Relaxed structures from a DFT study of Sb on Ge's site at the 90° Shockley partial in Ge (Fd-3m)

They can include metastable forms and reference structures, such as a clean host or a free molecule. Learned potentials proposed many of the starting structures, and made any amorphous part.

The defect in the dipole's cell (Ge575Sb, charge +1), relaxed in r2SCAN:
576
Lattice="19.6666 -19.7399 -0.006 21.9507 19.7399 -0.0039 0 0 16.0607" pbc="T T T"
Ge 24.1 -13.564 0.04
Ge 19.498 -12.735 0.038
Ge 26.367 -12.7 0.028
Ge 12.455 -10.277 0.036
Ge 19.462 -10.274 -0.007
Ge 14.795 -9.446 0
Ge 32.078 6.058 0.047
Ge 27.414 9.462 -0.003
Ge 22.746 10.285 -0.006
Ge 29.753 10.294 0.033
Ge 15.849 12.691 0.034
Ge 22.713 12.747 0.04
Ge 18.112 13.569 0.044
Ge 21.935 -16.856 0.103
Ge 17.292 -16.016 0.095
Ge 17.186 -13.555 0.05
Ge 7.799 -6.942 0.057
Ge 10.131 -6.039 0.051
Ge 10.119 -3.516 0.073
Ge 5.276 -2.868 0.117
Ge 33.317 -2.94 0.124
Ge 36.935 2.884 0.11
Ge 9.038 3.026 0.116
Ge 32.092 3.535 0.067
Ge 4.538 3.725 0.102
Ge 34.411 6.959 0.051
Ge 25.024 13.569 0.05
Ge 18.009 16.021 0.102
Ge 24.92 16.03 0.097
Ge 20.278 16.868 0.107
Ge 39.63 -0.411 0.199
Ge 2.584 0.424 0.205
Ge 4.939 -0.408 0.271
Ge 37.276 0.425 0.267
Ge 32.733 -0.59 0.549
Ge 9.485 0.649 0.549
Ge 30.353 -0.611 1.498
Ge 11.861 0.665 1.491
Ge 16.445 -0.414 1.761
Ge 23.395 -0.402 1.82
Ge 18.805 0.415 1.823
Ge 25.754 0.432 1.76
Ge 29.773 -10.234 1.937
Ge 25.22 -6.991 1.938
Ge 20.662 -6.161 1.94
Ge 27.524 -6.191 1.924
Ge 20.77 -3.699 1.896
Ge 27.552 -3.75 1.879
Ge 13.728 -3.628 1.898
Ge 16.13 -2.863 1.89
Ge 23.102 -2.853 1.885
Ge 19.099 2.867 1.885
Ge 26.074 2.88 1.886
Ge 12.307 3.046 1.862
Ge 28.476 3.646 1.892
Ge 21.431 3.711 1.895
Ge 14.62 3.75 1.875
Ge 14.68 6.189 1.918
Ge 21.543 6.173 1.94
Ge 16.98 6.995 1.94
Ge 23.872 7 1.949
Ge 10.119 7.092 1.936
Ge 12.438 10.206 1.948
Ge 22.955 -12.732 2.041
Ge 15.971 -10.268 2.012
Ge 22.914 -10.277 1.993
Ge 18.301 -9.452 1.996
Ge 11.289 -9.418 2.045
Ge 25.206 -9.437 1.981
Ge 32.11 -7.122 1.966
Ge 18.333 -6.987 1.951
Ge 11.303 -6.909 2.046
Ge 34.373 -6.255 2.04
Ge 13.662 -6.113 1.959
Ge 29.841 -2.961 1.985
Ge 28.545 6.131 1.954
Ge 7.847 6.252 2.047
Ge 30.905 6.926 2.042
Ge 17.004 9.44 1.985
Ge 30.92 9.436 2.042
Ge 23.908 9.465 1.996
Ge 19.293 10.285 1.996
Ge 26.237 10.283 2.009
Ge 19.257 12.74 2.046
Ge 18.481 -16.845 2.112
Ge 20.772 -16.017 2.102
Ge 13.673 -13.578 2.069
Ge 20.662 -13.561 2.053
Ge 15.998 -12.74 2.052
Ge 6.587 -6.143 2.071
Ge 34.328 -3.824 2.143
Ge 6.506 -3.669 2.111
Ge 36.544 -2.881 2.124
Ge 8.825 -2.768 2.12
Ge 33.387 2.794 2.119
Ge 5.686 2.894 2.121
Ge 35.708 3.688 2.104
Ge 7.909 3.821 2.112
Ge 26.213 12.756 2.051
Ge 21.549 13.572 2.055
Ge 21.441 16.029 2.106
Ge 23.731 16.859 2.113
Ge 1.472 -0.417 2.207
Ge 40.742 0.431 2.2
Ge 36.17 -0.429 2.301
Ge 6.049 0.443 2.302
Ge 8.429 -0.326 2.487
Ge 33.795 0.356 2.497
Ge 12.927 -0.312 3.573
Ge 29.271 0.345 3.587
Ge 26.874 -0.409 3.741
Ge 15.326 0.424 3.744
Ge 19.924 -0.417 3.836
Ge 22.276 0.432 3.835
Ge 28.626 -9.453 3.946
Ge 28.625 -7.034 3.933
Ge 30.938 -6.333 3.935
Ge 24.111 -6.146 3.942
Ge 30.969 -3.932 3.93
Ge 17.279 -3.698 3.903
Ge 24.205 -3.687 3.898
Ge 19.638 -2.871 3.9
Ge 26.52 -2.854 3.882
Ge 12.557 -2.761 3.897
Ge 29.649 2.792 3.895
Ge 15.67 2.869 3.874
Ge 22.564 2.886 3.899
Ge 17.988 3.696 3.897
Ge 24.923 3.713 3.901
Ge 11.257 3.928 3.895
Ge 18.093 6.155 3.942
Ge 11.262 6.329 3.932
Ge 13.579 7.023 3.933
Ge 26.37 -12.693 4.043
Ge 19.462 -10.273 4.009
Ge 26.335 -10.259 3.993
Ge 14.795 -9.445 4.015
Ge 21.773 -9.446 3.996
Ge 14.824 -6.962 3.971
Ge 21.801 -6.986 3.952
Ge 17.177 -6.163 3.953
Ge 25.029 6.179 3.951
Ge 20.402 6.996 3.952
Ge 27.382 6.978 3.967
Ge 13.586 9.439 3.959
Ge 20.435 9.456 3.998
Ge 27.414 9.462 4.012
Ge 15.873 10.261 3.997
Ge 22.746 10.285 4.009
Ge 29.753 10.294 4.048
Ge 21.936 -16.855 4.118
Ge 17.293 -16.015 4.111
Ge 17.186 -13.555 4.066
Ge 24.103 -13.56 4.055
Ge 19.498 -12.735 4.054
Ge 12.456 -10.277 4.051
Ge 7.799 -6.942 4.072
Ge 10.131 -6.039 4.066
Ge 10.118 -3.516 4.088
Ge 33.178 -3.005 4.14
Ge 5.276 -2.868 4.133
Ge 36.937 2.884 4.126
Ge 9.038 3.027 4.131
Ge 32.091 3.538 4.086
Ge 4.539 3.728 4.117
Ge 32.078 6.059 4.063
Ge 34.411 6.96 4.067
Ge 15.844 12.695 4.055
Ge 22.713 12.747 4.056
Ge 18.11 13.568 4.06
Ge 25.024 13.57 4.065
Ge 18.016 16.021 4.126
Ge 24.92 16.03 4.112
Ge 20.282 16.869 4.125
Ge 39.631 -0.411 4.215
Ge 2.585 0.425 4.221
Ge 4.939 -0.408 4.286
Ge 37.277 0.425 4.285
Ge 32.724 -0.627 4.564
Ge 9.486 0.649 4.565
Ge 30.348 -0.649 5.505
Ge 11.861 0.665 5.506
Ge 16.445 -0.415 5.776
Ge 23.395 -0.402 5.835
Ge 18.805 0.415 5.838
Ge 25.755 0.431 5.775
Ge 27.524 -6.183 5.932
Ge 20.769 -3.699 5.912
Ge 27.584 -3.744 5.888
Ge 13.727 -3.628 5.912
Ge 29.895 -3.029 5.885
Ge 16.13 -2.863 5.904
Ge 23.099 -2.853 5.902
Ge 19.099 2.867 5.9
Ge 26.074 2.88 5.901
Ge 12.307 3.046 5.878
Ge 14.62 3.749 5.891
Ge 21.431 3.711 5.911
Ge 28.475 3.65 5.91
Ge 14.682 6.187 5.935
Ge 15.971 -10.269 6.027
Ge 22.915 -10.276 6.008
Ge 29.776 -10.23 5.951
Ge 18.3 -9.452 6.011
Ge 25.206 -9.435 5.995
Ge 32.093 -7.095 5.95
Ge 18.332 -6.987 5.966
Ge 25.224 -6.989 5.953
Ge 20.662 -6.161 5.955
Ge 13.662 -6.113 5.974
Ge 28.544 6.134 5.971
Ge 21.543 6.173 5.955
Ge 16.98 6.996 5.956
Ge 23.872 7.001 5.964
Ge 10.12 7.096 5.951
Ge 17.003 9.441 6
Ge 23.908 9.466 6.011
Ge 12.433 10.23 5.956
Ge 19.293 10.285 6.011
Ge 26.237 10.284 6.024
Ge 18.482 -16.845 6.127
Ge 20.773 -16.016 6.117
Ge 13.672 -13.58 6.084
Ge 20.663 -13.56 6.068
Ge 15.998 -12.741 6.067
Ge 22.956 -12.731 6.056
Ge 11.289 -9.418 6.06
Ge 11.303 -6.909 6.061
Ge 34.361 -6.245 6.058
Ge 6.587 -6.143 6.086
Ge 34.308 -3.814 6.13
Ge 6.507 -3.668 6.126
Ge 36.528 -2.881 6.132
Ge 8.825 -2.767 6.136
Ge 33.386 2.786 6.131
Ge 5.687 2.895 6.136
Ge 35.705 3.685 6.119
Ge 7.909 3.823 6.127
Ge 7.849 6.254 6.062
Ge 30.904 6.928 6.058
Ge 30.92 9.437 6.057
Ge 19.257 12.74 6.062
Ge 26.213 12.757 6.066
Ge 21.549 13.572 6.07
Ge 21.443 16.029 6.123
Ge 23.733 16.86 6.129
Ge 1.473 -0.417 6.223
Ge 40.742 0.432 6.216
Ge 36.164 -0.429 6.314
Ge 6.049 0.444 6.317
Ge 8.429 -0.325 6.502
Ge 33.785 0.344 6.499
Ge 12.927 -0.312 7.589
Ge 29.275 0.332 7.584
Ge 26.878 -0.411 7.754
Ge 15.326 0.423 7.759
Ge 22.276 0.432 7.849
Ge 28.63 -7.028 7.94
Ge 30.944 -6.324 7.94
Ge 30.956 -3.922 7.901
Ge 17.277 -3.698 7.918
Ge 24.213 -3.687 7.909
Ge 19.635 -2.871 7.914
Ge 26.531 -2.857 7.884
Ge 12.558 -2.761 7.912
Ge 19.924 -0.417 7.851
Ge 29.649 2.782 7.905
Ge 15.671 2.867 7.889
Ge 22.564 2.886 7.914
Ge 17.988 3.696 7.912
Ge 24.923 3.713 7.915
Ge 11.258 3.929 7.91
Ge 11.262 6.33 7.946
Ge 13.578 7.031 7.944
Ge 19.462 -10.273 8.024
Ge 26.337 -10.257 8.006
Ge 14.795 -9.446 8.03
Ge 21.773 -9.446 8.01
Ge 28.627 -9.447 7.958
Ge 14.823 -6.962 7.986
Ge 21.801 -6.986 7.967
Ge 17.177 -6.164 7.968
Ge 24.111 -6.145 7.954
Ge 18.094 6.155 7.957
Ge 25.028 6.179 7.967
Ge 20.403 6.996 7.968
Ge 27.38 6.982 7.982
Ge 13.582 9.45 7.964
Ge 20.436 9.456 8.013
Ge 27.413 9.464 8.027
Ge 15.87 10.264 8.012
Ge 22.746 10.285 8.024
Ge 21.937 -16.854 8.133
Ge 17.292 -16.016 8.126
Ge 17.186 -13.555 8.081
Ge 24.104 -13.559 8.07
Ge 19.498 -12.735 8.069
Ge 26.371 -12.691 8.058
Ge 12.455 -10.277 8.066
Ge 7.799 -6.941 8.088
Ge 10.131 -6.038 8.082
Ge 10.119 -3.516 8.103
Ge 33.171 -3.012 8.143
Ge 5.277 -2.867 8.148
Ge 36.936 2.883 8.14
Ge 9.039 3.027 8.146
Ge 32.089 3.536 8.096
Ge 4.539 3.728 8.133
Ge 32.078 6.058 8.077
Ge 34.41 6.959 8.082
Ge 29.753 10.295 8.064
Ge 15.841 12.698 8.065
Ge 22.713 12.746 8.071
Ge 18.107 13.57 8.074
Ge 25.024 13.569 8.081
Ge 18.008 16.023 8.133
Ge 24.922 16.03 8.127
Ge 20.277 16.868 8.138
Ge 39.629 -0.411 8.229
Ge 2.585 0.425 8.236
Ge 4.94 -0.408 8.301
Ge 37.275 0.424 8.297
Ge 32.724 -0.633 8.573
Ge 9.485 0.65 8.58
Ge 30.348 -0.647 9.511
Ge 11.861 0.665 9.521
Ge 16.446 -0.415 9.792
Ge 23.395 -0.401 9.85
Ge 25.755 0.431 9.785
Ge 27.523 -6.184 9.938
Ge 20.767 -3.699 9.924
Ge 27.583 -3.745 9.897
Ge 13.728 -3.628 9.928
Ge 29.893 -3.029 9.865
Ge 16.13 -2.863 9.921
Ge 23.096 -2.853 9.908
Ge 18.806 0.415 9.853
Ge 19.099 2.867 9.916
Ge 26.073 2.88 9.915
Ge 12.307 3.046 9.892
Ge 14.621 3.749 9.904
Ge 21.431 3.711 9.926
Ge 28.474 3.653 9.917
Ge 14.682 6.187 9.944
Ge 15.971 -10.269 10.042
Ge 22.915 -10.276 10.023
Ge 29.776 -10.23 9.962
Ge 18.3 -9.452 10.026
Ge 25.206 -9.435 10.008
Ge 32.092 -7.095 9.956
Ge 18.332 -6.988 9.981
Ge 25.224 -6.99 9.965
Ge 20.661 -6.161 9.969
Ge 13.662 -6.113 9.989
Ge 28.544 6.135 9.983
Ge 21.543 6.173 9.97
Ge 16.98 6.996 9.97
Ge 23.872 7 9.98
Ge 10.12 7.096 9.964
Ge 17.003 9.441 10.012
Ge 23.908 9.465 10.026
Ge 12.433 10.23 9.968
Ge 19.293 10.285 10.025
Ge 26.237 10.284 10.04
Ge 18.482 -16.845 10.142
Ge 20.773 -16.016 10.132
Ge 13.672 -13.579 10.099
Ge 20.663 -13.56 10.083
Ge 15.997 -12.741 10.082
Ge 22.956 -12.732 10.071
Ge 11.289 -9.418 10.075
Ge 11.303 -6.908 10.077
Ge 34.36 -6.245 10.071
Ge 6.587 -6.143 10.101
Ge 34.304 -3.812 10.135
Ge 6.507 -3.668 10.142
Ge 36.526 -2.88 10.144
Ge 33.385 2.788 10.142
Ge 35.705 3.686 10.132
Ge 7.909 3.823 10.142
Ge 7.849 6.254 10.076
Ge 30.904 6.928 10.071
Ge 30.92 9.437 10.072
Ge 19.256 12.74 10.074
Ge 26.213 12.757 10.082
Ge 21.548 13.572 10.085
Ge 21.443 16.029 10.134
Ge 23.732 16.86 10.143
Ge 8.826 -2.767 10.151
Ge 1.473 -0.417 10.237
Ge 40.742 0.432 10.229
Ge 5.687 2.895 10.151
Ge 36.164 -0.429 10.328
Ge 6.049 0.444 10.333
Ge 8.429 -0.325 10.517
Ge 33.785 0.346 10.505
Ge 12.927 -0.312 11.604
Ge 29.27 0.347 11.581
Ge 26.875 -0.408 11.767
Ge 15.326 0.424 11.774
Ge 28.624 -7.033 11.946
Ge 30.938 -6.331 11.947
Ge 30.964 -3.928 11.874
Ge 17.279 -3.698 11.934
Ge 24.199 -3.688 11.918
Ge 19.639 -2.872 11.93
Ge 26.511 -2.854 11.882
Ge 12.558 -2.761 11.928
Ge 19.925 -0.417 11.867
Ge 22.277 0.431 11.864
Ge 29.647 2.792 11.914
Ge 15.67 2.869 11.904
Ge 22.564 2.886 11.929
Ge 17.988 3.696 11.927
Ge 24.924 3.713 11.93
Ge 11.257 3.928 11.925
Ge 19.461 -10.274 12.039
Ge 26.335 -10.26 12.02
Ge 28.627 -9.452 11.971
Ge 14.795 -9.445 12.045
Ge 21.772 -9.447 12.025
Ge 14.824 -6.962 12.002
Ge 21.8 -6.987 11.982
Ge 17.177 -6.164 11.984
Ge 24.109 -6.147 11.966
Ge 18.093 6.155 11.972
Ge 25.029 6.178 11.982
Ge 11.262 6.329 11.959
Ge 13.579 7.023 11.956
Ge 20.402 6.996 11.983
Ge 27.382 6.979 11.997
Ge 13.587 9.44 11.969
Ge 20.436 9.456 12.027
Ge 27.414 9.462 12.043
Ge 15.872 10.262 12.026
Ge 22.746 10.285 12.04
Ge 21.936 -16.855 12.148
Ge 17.293 -16.015 12.14
Ge 17.186 -13.555 12.096
Ge 24.103 -13.56 12.085
Ge 19.498 -12.735 12.084
Ge 26.37 -12.693 12.072
Ge 12.456 -10.276 12.082
Ge 7.799 -6.942 12.103
Ge 10.131 -6.039 12.097
Ge 10.119 -3.517 12.119
Ge 32.089 3.538 12.108
Ge 4.539 3.728 12.148
Ge 32.078 6.06 12.091
Ge 34.411 6.96 12.096
Ge 29.753 10.294 12.079
Ge 15.842 12.697 12.074
Ge 22.713 12.747 12.086
Ge 18.109 13.569 12.088
Ge 25.024 13.569 12.096
Ge 18.015 16.022 12.139
Ge 24.92 16.03 12.142
Ge 33.169 -3.004 12.152
Ge 5.276 -2.868 12.163
Ge 39.63 -0.411 12.243
Ge 36.936 2.885 12.154
Ge 9.038 3.027 12.161
Ge 20.281 16.869 12.15
Ge 4.939 -0.408 12.316
Ge 2.585 0.424 12.251
Ge 37.276 0.425 12.309
Ge 32.731 -0.625 12.586
Ge 9.485 0.649 12.595
Ge 30.354 -0.595 13.518
Ge 11.861 0.665 13.537
Ge 29.807 -2.963 13.744
Ge 16.445 -0.414 13.807
Ge 25.756 0.431 13.799
Ge 32.11 -7.119 13.941
Ge 27.521 -6.194 13.947
Ge 27.531 -3.754 13.906
Ge 20.77 -3.699 13.942
Ge 13.728 -3.628 13.943
Ge 16.131 -2.863 13.935
Ge 23.102 -2.853 13.928
Ge 23.396 -0.402 13.865
Ge 18.805 0.415 13.868
Ge 19.099 2.867 13.931
Ge 26.074 2.88 13.931
Ge 12.307 3.046 13.907
Ge 28.476 3.647 13.934
Ge 21.431 3.711 13.941
Ge 14.62 3.75 13.92
Ge 22.913 -10.278 14.038
Ge 29.774 -10.233 13.975
Ge 18.301 -9.452 14.041
Ge 25.204 -9.439 14.023
Ge 18.332 -6.987 13.997
Ge 25.218 -6.993 13.981
Ge 20.662 -6.161 13.985
Ge 13.662 -6.113 14.005
Ge 28.545 6.131 14
Ge 14.681 6.189 13.962
Ge 21.543 6.173 13.985
Ge 16.98 6.995 13.985
Ge 23.872 7 13.995
Ge 10.12 7.092 13.979
Ge 17.004 9.44 14.027
Ge 23.908 9.465 14.042
Ge 12.439 10.207 13.975
Ge 19.293 10.285 14.041
Ge 20.772 -16.017 14.147
Ge 13.673 -13.578 14.114
Ge 20.662 -13.561 14.098
Ge 15.998 -12.74 14.097
Ge 22.955 -12.733 14.086
Ge 15.971 -10.268 14.057
Ge 11.289 -9.418 14.09
Ge 11.303 -6.909 14.092
Ge 34.371 -6.252 14.09
Ge 6.587 -6.143 14.116
Ge 34.326 -3.817 14.127
Ge 35.707 3.688 14.147
Ge 7.848 6.252 14.091
Ge 30.905 6.926 14.087
Ge 30.92 9.436 14.088
Ge 26.237 10.284 14.055
Ge 19.257 12.74 14.089
Ge 26.213 12.756 14.097
Ge 21.549 13.572 14.1
Ge 18.481 -16.845 14.157
Ge 6.507 -3.669 14.157
Ge 36.544 -2.878 14.153
Ge 8.825 -2.768 14.166
Ge 40.741 0.431 14.245
Ge 33.385 2.795 14.156
Ge 5.686 2.894 14.166
Ge 7.909 3.821 14.157
Ge 21.441 16.029 14.151
Ge 23.731 16.859 14.159
Ge 1.472 -0.417 14.252
Ge 36.17 -0.427 14.342
Ge 6.049 0.443 14.348
Ge 8.429 -0.326 14.532
Ge 33.792 0.355 14.517
Ge 12.927 -0.312 15.619
Ge 29.269 0.334 15.617
Ge 26.872 -0.405 15.785
Ge 15.325 0.424 15.79
Sb 30.942 -3.926 15.914
Ge 17.279 -3.697 15.949
Ge 24.209 -3.688 15.941
Ge 19.639 -2.872 15.945
Ge 12.558 -2.761 15.943
Ge 26.525 -2.849 15.918
Ge 19.925 -0.417 15.882
Ge 22.277 0.432 15.88
Ge 29.651 2.784 15.935
Ge 15.67 2.869 15.919
Ge 22.564 2.886 15.944
Ge 17.988 3.696 15.943
Ge 24.924 3.712 15.945
Ge 11.257 3.928 15.94
Ge 26.326 -10.269 16.037
Ge 28.618 -9.472 15.989
Ge 21.773 -9.447 16.041
Ge 28.589 -7.054 15.971
Ge 14.824 -6.962 16.017
Ge 21.801 -6.986 15.998
Ge 30.944 -6.506 15.974
Ge 17.177 -6.163 15.999
Ge 24.111 -6.147 15.985
Ge 18.093 6.155 15.987
Ge 25.029 6.178 15.997
Ge 11.262 6.329 15.976
Ge 13.578 7.027 15.974
Ge 20.402 6.996 15.998
Ge 27.382 6.978 16.013
Ge 13.584 9.445 15.994
Ge 20.435 9.456 16.043
Ge 15.873 10.258 16.041
